Simulation summary

* Ba2AlPSe6 (space group P4/mmm): PET-OMat-S (machine-learned potential) V/N 26 Å^3/atom